First-principles data

Q: What does PBEsol give for Si: the Si(001) surface with 2 Ge, 1 Si and 2 H added, structure 51c585?
A: The E − E_start is -0.27 eV.

Q: What does r2SCAN+U give for La8Co3Ga5O24 [No. 148]?
A: The ρ is 7.31 g/cm³ and the signed distance to the hull of all other phases (positive above) is 0 meV/atom.

Task: estimate the r²SCAN result for CrMn3NiSb4 [No. 6].
Answer: formation energy -0.2 eV/atom

Q: What does optB86b-vdW give for ZrTeSe [No. 156]?
A: The E_exf per unit area is 24.7 meV/Å^2.

Q: What does r²SCAN give for the (11-20) Ba2Rh9B6 surface [No. 191]?
A: The vacuum work function is 3.5 eV.

Q: What does HSE06 give for InO(NO3) [No. 54]?
A: The calculated bandgap is 3.3 eV.

Q: What does PBE give for Ba2Pt [No. 164]?
A: The mean atomic volume is 46 A^3/atom.

Q: What does r2SCAN+rVV10 give for Hf2P3Se [P4/nmm]?
A: The ρ is 8.23 g/cm³, the signed distance to the hull of all other phases (positive above) is 48 meV/atom, the cohesive energy of the solid is 5.57 eV/atom and the density of states at the Fermi level is 0.23 per eV per atom.

Task: estimate the PBE result for the B-doped Ag Σ5(310) grain boundary.
Answer: grain boundary formation energy 0.336 J/m^2, interface separation work (W_sep) 1.57 J/m^2, segregation energy of the most weakly bound segregant -0.271 eV and grain boundary expansion 0.589 angstrom

Q: What does a search for surface states (r2SCAN) give for Rb2PtI4Cl2 [No. 139]?
A: The calculated surface band gap is 0.86 eV.

Task: estimate the r2SCAN+rVV10 result for Au2InGa2Pb [No. 160].
Answer: ρ 10.61 g/cm³, cohesive energy of the solid 3.38 eV/atom and density of states at the Fermi level 0.36 per eV per atom

Q: What does r2SCAN+U+rVV10 give for CrOBr (chromium oxide bromide) [No. 59]?
A: The E_exf per unit area is 16.3 meV/Å^2.